Calculations on an O atom (of a hydroxyl; neighbours Ga at 1.90 Å (which has 4 O), Ga at 1.95 Å (5 O); H at 0.967 Å; 0.97 Å from the defect) at interstitial H (charge +1; as a hydroxyl; nearest metals Ga at 2.4 Å, Ga at 2.5 Å, Zn at 2.9 Å, In at 3.1 Å and Ga at 3.2 Å) in amorphous In-Ga-Zn-O (In:Ga:Zn = 1:2:1) (1 eV smearing, energy calibration from the experimental ZnO peak position) with LAK with a full core hole on r²SCAN geometries (remark: such values missed their lab check; a learned potential made the glass) yield an O K-edge onset energy (σ = 0.25 Mb) of 533.71 eV, a centre of gravity of the oxygen K-edge X-ray absorption spectrum over 528–548 eV of 539.48 eV, a X-ray absorption peak energy E<sub>p</sub> (O K edge, 1st of 2 peaks) of 537.1 eV and an O K-edge XAS peak position (peak 2 of 2) of 542.4 eV.
Calculations on CH<sub>2</sub>CCHC* on Ir(100) with rev-vdW-DF2 (remark: this method missed its lab check) yield a formation energy referenced to gas-phase CH<sub>4</sub> and H<sub>2</sub> of 3.49 eV.
With DFT (PBEsol), we obtain for the band of the scissor of NH2 bonded to Si (2 modes per cell) at the reacting site before the step N-H* + SiMe3(NMe2) → N-SiMe3* + HNMe2 on β-Si<sub>3</sub>N<sub>4</sub>(10-10) with NH<sub>2</sub> and NH coverages of 4.5 and 4.5 nm⁻² (supercell cross-section 1.3 nm²) (remark: not checked against measurements; rough, from few k-points) an in-plane infrared intensity I<sub>x</sub> + I<sub>y</sub> per cell of 15 km/mol.
Calculations on a Ga atom (with a share of the trapped electrons; neighbours O at 1.85, 1.90 and 1.93 Å; nearest metal Ga at 2.44 Å; 1.69 Å from the defect) at an O vacancy (charge 0; the missing O was bonded to 1 In and 2 Ga; nearest metals Ga at 1.7 Å, Ga at 1.8 Å, In at 2.6 Å, In at 3.2 Å and Zn at 3.5 Å) in amorphous In-Ga-Zn-O (In:Ga:Zn = 2:3:1) with DFT (r2SCAN) (remark: not checked against measurements; a learned potential made the glass; with the core hole its sign may differ) yield an initial-state Ga 1s binding energy relative to the average for gallium in the defect-free film of 0.28 eV and an initial-state Ga 1s core-level binding energy shift relative to the same atom in the defect-free structure of 0.02 eV.
Calculations on layered hexagonal (held flat) GaN with Zn on 16.7% of the cation sites and Zr on 16.7% of the cation sites (clamped to the wurtzite phase's (0001) plane at 0% biaxial strain, one quasi-random Ga32Zn8Zr8N48 cell) with r²SCAN+rVV10 yield an effective coordination number of gallium of 3.1, an average length of bonds to Ga of 1.869 Å, an effective coordination number of zinc of 3.1, an average length of bonds to Zn of 1.925 Å, an effective coordination number of zirconium of 4.0 and an average length of bonds to Zr of 2.050 Å.
With DFT (r2SCAN), we obtain for Pd on Mo's site in amorphous Mo2C (mean over sites) (remark: a learned potential made the glass) a net atomic charge of Pd from Bader analysis of -0.53 e, an atoms-in-molecules (AIM) volume of Pd of 15.9 Å3, a magnetic moment of the palladium atom, m(Pd) of 0 μ_B and a NN distance around Pd of 2.25 Å.
With PBE0-D3(BJ)//ωB97X-D3(BJ), we obtain for the gas-phase formation of IrCl2F4 and HF from IrClF5 and HCl by protonolysis (remark: the same calculation in ωB97M-V missed its lab check on transition metals' reaction enthalpies; strong spin-orbit coupling is left out) a 298 K reaction enthalpy of -39.2 kJ mol⁻¹.
Calculations on the C–Al complex (C<sub>i</sub>–Al<sub>Si</sub>) in 4H-silicon carbide in P6<sub>3</sub>mc (4H polytype, charge +1, on the Si site with 4 C at 1.89 to 1.90 Å and the C site with 4 Si at 1.89 Å, atom: Si with 4 C at 1.84 to 1.88 Å, 2.6 Å from the defect) with r²SCAN ΔSCF (remark: such values missed their lab check; the frozen core may make Si's shifts 10 to 20% too large) yield a Si 2p binding energy shift with respect to the corresponding site in the pristine bulk of 0.83 eV, a Si 2p core-level binding energy shift relative to the average over Si sites in the perfect crystal of 0.85 eV, an initial-state Si 2p binding-energy shift with respect to the corresponding site in the pristine crystal of 0.86 eV and a final-state contribution to the Si 2p core-level shift relative to the same site in the perfect crystal of -0.03 eV.
With LAK on r²SCAN geometries, we obtain for a Zn atom (bonded to 4 O; 3.02 Å from the defect) at an O vacancy (charge +2; the missing O was bonded to 3 In; nearest metals In at 2.1 Å, In at 2.5 Å, In at 2.8 Å, Zn at 3.0 Å and Zn at 3.3 Å) in amorphous In-Zn oxide (In:Zn = 2:1) (remark: such values missed their lab check; a learned potential made the glass; includes a lasting rearrangement of the glass) a ⁶⁷Zn NQCC (C_Q) of 32.5 MHz.
Calculations on the aqueous oxidation of the Si-Si bond of Si(OH)3-Si(OH)3 (a cluster model of silicon) by peracetic acid (reactants plus 3 explicit H2O, etchant conc. 1 M, multistep oxidative route) with r²SCAN-D4/SMD//B3LYP-D4 (remark: this method missed its lab check; the change with temperature is unreliable) yield a log10 of the reaction rate per bond in 1/s from the Eyring equation at 80 °C with 1 M etchant of 0.3.
Calculations on a Hf atom (bonded to 4 O, and to O of the surface) of intact adsorbed Hf(OEt)4 on OH-terminated amorphous SiO<sub>2</sub> (4.1 OH nm⁻²) (coverage = 0.34/nm2) with PBEsol ΔSCF on r²SCAN+rVV10 geometries (remark: its lab check passed, but had no case like this; one small patch, and a learned potential made the glass; the surface is metastable, as it has a lower form; its calibration, in a metal, may not carry over; at best metastable, as a reacted form is lower; less sure for a transition metal in a compound) yield a Hf 4f7/2 binding energy (referenced to the vacuum level of the adsorbate-free surface, calibrated to one measured line) of 21.37 eV.
With ωB97M-V/SMD//B3LYP-D4, we obtain for W–N bond scission in WO<sub>2</sub>(OH)-NHWO<sub>2</sub>OH (oxidized W nitride surface cluster) by aqueous HF in the presence of H<sub>3</sub>O⁺ (3 additional explicit water molecules, 1 M preassociated etchant, incoming ligand binds to the metal first) (remark: this method missed its lab check; the metal has fewer neighbors than in many solids, so may react far more easily than its film; the metal may hold too few waters; ωB97M-V's barriers on metals are below measured ones; forms with a further bridge, which can be much lower, were left out) a free energy of activation ΔG<sub>act</sub> (25 °C, max. rise from reactants or any prior minimum) of 30.9 kJ mol⁻¹ and a log10 of the reaction rate per bond in 1/s from the Eyring equation at 25 °C with the preassociated etchant complex at 1 M of 7.4.
With DFT (r2SCAN), we obtain for an O atom (bonded to 1 In and 2 Ga; 3.65 Å from the defect) at an O vacancy (charge +2; the missing O was bonded to 3 Ga; nearest metals Ga at 1.9 Å, Ga at 2.2 Å, Ga at 2.8 Å, Ga at 3.0 Å and Ga at 3.3 Å) in amorphous In-Ga oxide (In:Ga = 1:5) (remark: such values missed their lab check; a learned potential made the glass; includes a lasting rearrangement of the glass) an electric quadrupole coupling constant C_Q of the O-17 nucleus of 5.23 MHz and an EFG asymmetry parameter η of 0.15.
Calculations on Mn replacing Al (Mn<sub>Al</sub>) in luzonite Ga<sub>0.75</sub>Al<sub>0.25</sub>As in P-43m (ordered alloy) with DFT (r2SCAN) yield an unpaired-spin count for q = 0 of 4, an unpaired-spin count for q = -1 of 5, an on-site magnetic moment of Mn in the 0 charge state, integrated over the PAW sphere of 3.94 μ_B and an on-site magnetic moment of Mn in the -1 charge state, integrated over the PAW sphere of 4.23 μ_B.
Calculations on (Ta, N) co-substituted perovskite BaZrO<sub>3</sub> (1 Ta on Zr sites and 1 N on O sites per 8 formula units) (lowest-energy configuration found, zero stress, space group P4, pseudocubic axes with a ≤ b ≤ c) with r²SCAN+rVV10 (remark: this method missed its lab check; its symmetry isn't settled) yield a frequency of the soft mode polarized along a of 115 cm⁻¹, a soft-mode frequency along the b axis of 115 cm⁻¹, a soft TO mode frequency for E ∥ c of 117 cm⁻¹, a soft-mode fraction of the ionic dielectric tensor component ε<sub>ion</sub>,aa of 0.40, a soft-mode dielectric strength normalised to the sum over all polar phonons (E ∥ b) of 0.40 and a soft-mode share of the c-axis lattice permittivity of 0.38.
Calculations on a C atom (bonded to 3 H and C; 1.5 Å above the adsorbate-free surface's top heavy atom) of intact adsorbed Hf(NEtMe)4 on bare bixbyite In2O3(111) (coverage 0.56 per nm²) with r²SCAN ΔSCF on r²SCAN+rVV10 geometries (remark: its lab check passed, but had no case like this) yield a C 1s binding energy (referenced to the vacuum level of the adsorbate-free surface, calibrated to one measured line) of 290.46 eV.
Calculations on an H atom (neighbours Ga at 1.62 Å (which has 3 O), Zn at 1.73 Å (3 O); nearest O at 2.72 and 2.72 Å) at an O vacancy with one H 2.1 Å away (charge +1; as H on metal; the missing O was bonded to 3 Ga; the metals nearest to the vacant site are Ga at 1.9 Å, Ga at 2.2 Å, Ga at 2.4 Å, Zn at 2.6 Å and Zn at 2.7 Å) in non-crystalline Ga-Zn oxide of metal composition Ga:Zn = 1:2 with HSE06 on r²SCAN geometries (remark: such values missed their lab check, which had only other elements; a learned potential made the glass) yield a ²H quadrupole coupling constant C_Q of 0.067 MHz and an EFG asymmetry parameter η of 0.49.
With RPBE, we obtain for diffusion of the Ti vacancy along the coincidence interface of C54 TiSi2(001) with Si-terminated 3C-SiC(111) (10.7° twist, 3:7 matching of 2D unit cells, 1.6% and 1% strain on the SiC side, axes a, b, c in order of increasing length) (remark: the same calculation in r2SCAN missed its lab check; an idealized interface) an energy of the defect at the boundary minus that of the same defect in bulk TiSi<sub>2</sub> of -1.89 eV.
With HSE06 on r²SCAN geometries, we obtain for an O atom (bonded to 1 In and 3 Zn; 3.11 Å from the defect) at an O vacancy holding one H (charge +1; as H on metal; the missing O was bonded to 4 Zn; nearest metals Zn at 1.8 Å, Zn at 2.1 Å, Zn at 2.7 Å, Zn at 2.8 Å and Ga at 3.5 Å) in amorphous In-Ga-Zn-O (In:Ga:Zn = 1:3:6) (remark: such values missed their lab check; a learned potential made the glass; the sign means little, as η is near 1) an electric quadrupole coupling constant C_Q of the O-17 nucleus of -1.61 MHz.
With r²SCAN+rVV10, we obtain for a threefold As with two Ga and one As neighbour, carrying a dangling bond, near the interface of Al<sub>2</sub>O<sub>3</sub> on As-terminated GaAs(001) (1.2 Å into the GaAs from interface 1, the upper As-terminated (001) face of GaAs against Al2O3, total charge 0, reaction: As• + HF → As-F + H) (remark: one path at one site in one model; the released atom ends up bonded, not free; an end point may not be fully relaxed; more than one step, with one saddle converged; not checked against measurements) a reverse barrier of 0.95 eV.
Calculations on Be on Ga's site next to Si on Ga's site in β-Ga2O3 in C2/m (charge +1, spin 1/2, on the Ga site with 4 O at a mean 1.84 Å and the Ga site with 4 O at a mean 1.84 Å, about Cs symmetry, nucleus: Ga with 4 O at 1.83 to 1.89 Å, 4.37 Å from the atom with the most spin) with DD-PBE0 on HSE06 geometries (remark: the isotropic part lacks core polarization) yield an isotropic hf interaction constant a of ⁶⁹Ga of -2.75 MHz and a dipolar hyperfine coupling T(⁶⁹Ga) (A∥ = A<sub>iso</sub> + 2T) of 0.20 MHz.
Calculations on transition state 2 of the ZrF<sub>3</sub>-OZr(OH)<sub>3</sub> + HF<sub>2</sub>⁻ reaction in aqueous solution (Zr–O scission, cluster model of ZrO<sub>2</sub>) (3 further explicit waters, etchant at 1 mol/L, a path on which the metal first binds the new group; at this point: Zr-F forms and Zr-O breaks) with B3LYP-D4/C-PCM yield a d(Zr–O) for the bond to the leaving group of 2.009 Å, an imaginary-mode frequency ν<sub>i</sub> (magnitude) of 114 cm⁻¹, a length of the partially formed Zr-F bond of 2.843 Å and an angle between the incoming and leaving groups at the reaction center of 79 deg.
Calculations on an O atom (bonded to 1 In and 2 Ga; 3.64 Å from the defect) at interstitial H (charge -1; as a hydroxyl; nearest metals Ga at 2.3 Å, Zn at 2.6 Å, Ga at 2.6 Å, In at 2.8 Å and Zn at 2.9 Å) in amorphous In-Ga-Zn-O (In:Ga:Zn = 1:4:1) with HSE06 on r²SCAN geometries (remark: such values missed their lab check; a learned potential made the glass; metals trap two of the electrons, and in HSE06 such forms are almost never as stable as charge +1; includes a lasting rearrangement of the glass) yield an electric quadrupole coupling constant C_Q of the O-17 nucleus of 4.67 MHz.
With HSE06 on r²SCAN geometries, we obtain for an O atom (bonded to 3 Ga; 2.58 Å from the defect) at an O vacancy (charge +2; the missing O was bonded to 3 Ga; nearest metals Ga at 1.9 Å, Ga at 2.2 Å, Ga at 2.3 Å, Ga at 3.0 Å and Ga at 3.5 Å) in non-crystalline Ga-Zn oxide of metal composition Ga:Zn = 5:1 (remark: such values missed their lab check; a learned potential made the glass) an electric quadrupole coupling constant C_Q of the O-17 nucleus of 4.85 MHz.
Calculations on Ti on B's site next to a vacancy of B in BN in F-43m (in the lowest form on its migration path) with DFT (PBEsol) (remark: not checked against measurements) yield a P<sub>min</sub> (q = -2, E<sub>F</sub> at VBM), lowest principal value of the elastic dipole tensor P<sub>ij</sub> (P > 0 for expansion) of 6.3 eV, a middle principal elastic dipole moment at charge -2, Fermi level at VBM (sign convention: positive expands the crystal) of 32.7 eV and a maximum eigenvalue of the elastic dipole tensor P<sub>ij</sub> for q = -2 and E<sub>F</sub> = E<sub>VBM</sub> (positive = expansive) of 41.1 eV.
Calculations on the etch step (*Ge)GeF3 + Br(g) → *Ge• + GeBrF3(g) (Br• breaking the last Ge-Ge back bond; once the site has reacted with 2 F2) on Ge(100)-(2×1), with one F on each dimer atom (1.28 nm² cell) with RPBE//r²SCAN+rVV10 (remark: r2SCAN+rVV10 missed its lab check on barriers; a barrierless path may exist; any barrier to the etchant's arrival is left out; its electronic state is in doubt; semilocal DFT tends to lower or remove radicals' barriers; the saddle covers only a later part of the step; without the halogen atom's spin-orbit coupling) yield a transition-state energy relative to the separated reactants of -0.89 eV.
Calculations on the V_C–P complex in hexagonal Ti<sub>2</sub>AlC in P6<sub>3</sub>/mmc (P adjacent to 6 Ti) with DFT (r2SCAN) yield a q<sub>Bader</sub>(P) of -1.66 e and a QTAIM atomic basin volume of P of 18.3 Å3.
With r²SCAN molecular dynamics, we obtain for one impact of a neutral 25 eV Ar atom on chlorinated monoclinic HfO<sub>2</sub>(-111) with 2.3 terminal and 6.9 bridging Cl per nm² (θ<sub>i</sub> = 0°, aim point 0.1 Å off the centre of the largest gap between the top atoms, impact parameters 0.14 Å to O (0.6 Å below the top) and 1.89 Å to Hf (0.1 Å below the top), T = 0 K, at the instant of maximum force on the projectile) (remark: one trajectory, not a mean) a force on the bombarding species of 20.7 eV/Å, a projectile distance to the closest oxygen atom of 1.74 Å and a height of the topmost host atom minus that of the projectile of -0.83 Å.
Calculations on the reaction Ru(tmm)(CO)3(g) + 26/9 O3(g) → Ru(s) + 4 CO2(g) + 3 CO(g) + 7/3 H2(g) + 2/3 H2O(g) (tmm: trimethylenemethane) with ωB97M-V with measured sublimation enthalpies (remark: this method missed its lab check) yield a ΔH<sub>r</sub> at 298 K of -22.89 eV.
Calculations on the gas-phase ligand exchange TiCpCl3 + AlCl3 → TiCl4 + AlCpCl2 with transition-state theory with Eckart tunneling on r²SCAN-D4//ωB97X-D3(BJ) (remark: not checked against measurements) yield a log₁₀ of the second-order rate constant (cm³ molecule⁻¹ s⁻¹) in the infinite-pressure limit at 100 °C of -26.4, a log₁₀ of the second-order rate constant (cm³ molecule⁻¹ s⁻¹) in the infinite-pressure limit at 200 °C of -24.2, a log₁₀ of the second-order rate constant (cm³ molecule⁻¹ s⁻¹) in the infinite-pressure limit at 300 °C of -22.8 and a log₁₀ of the second-order rate constant (cm³ molecule⁻¹ s⁻¹) in the infinite-pressure limit at 400 °C of -21.8.
With hybrid DFT (HSE06), we obtain for a regular As-As bond with added O near the interface of Al2O3 on As-terminated In0.5Ga0.5As(001) (1.2 Å into the In0.5Ga0.5As from interface 1, the upper As-terminated (001) face of In0.5Ga0.5As against Al2O3) (remark: one site in one model; the passivant doesn't stay bonded at the defect) a total spin magnetisation in charge state -1 of 1 μ_B, a nearest-neighbour distance of the O atom (O–Al), q = -1 of 1.697 Å, a net atomic charge on the O atom from IAO population analysis, charge state -1 of -0.94 e and a peak single-atom spin from Hirshfeld population analysis, on As, in the -1 charge state of 0.52 μ_B.
Calculations on the reaction Cu(hfac)(vtms)* → Cu(hfac)* + vtms* on Al-terminated θ-CuAl2(001) precovered with 5.5 C2H5 per nm² (1.83 nm² cell, hfac: hexafluoroacetylacetonate, vtms: vinyltrimethylsilane, SiC5H12) with rev-vdW-DF2 (remark: this method missed its lab check on clean surfaces' barriers; the surface itself rearranges; no saddle was found on the path) yield a peak energy of the proposed reaction pathway with respect to the gaseous reactant of 0.38 eV.